Computed values

formula & system & theory & remark & indium-115 quadrupolar coupling C_Q [MHz] & electric-field-gradient (EFG) asymmetry η \\
\hline
amorphous InGaZnO4 & In atom (with a share of the trapped electrons; neighbours O at 2.09, 2.12 and 2.19 Å; nearest metal Zn at 2.65 Å; 1.49 Å from the defect) at an O vacancy (charge 0; the missing O was bonded to 1 In and 3 Zn; nearest metals In at 1.5 Å, Zn at 2.0 Å, Zn at 2.1 Å, Zn at 2.2 Å and Ga at 3.9 Å) & r²SCAN & such values missed their lab check, which had only other elements; a learned potential made the glass & -229 & 0.73 \\